First-principles data

formula  symmetry  case  functional  result
CdBr$_2$  -  freestanding sheet, 180°-twisted bilayer, Br-on-Br stacking  HSE06@PBE  ionisation energy 7.97 eV
Cu$_2$GeS$_3$  Imm2  -  TM  density of states within about 0.4 eV of the Fermi energy 0.125 states/eV per atom
NbSeTe  -  freestanding sheet, double layer, 180° relative rotation, Se facing a hollow of the other layer  r2SCAN+D3(BJ)  lattice constant a 3.575 angstrom; mean nearest-neighbour distance 2.665 angstrom; thickness between the outermost atoms 10.08 angstrom; center-to-center interlayer distance 6.603 angstrom
ordered CoZnSn$_{0.5}$Ge$_{0.5}$  Amm2  superlattice with a 1 + 1 repeat  MACE-MPA-0 (machine-learned potential)  Hill-averaged shear modulus G$_H$ 49.40 GPa; Hill-averaged Young's modulus 129.1 GPa; max. Γ phonon freq. (computed cell) 260.4 cm^-1; Poisson's ratio (Hill) 0.306; longitudinal sound velocity v$_l$ (polycrystalline) 4.820 km s⁻¹; transverse wave speed c$_T$ in a polycrystalline solid 2.546 km s⁻¹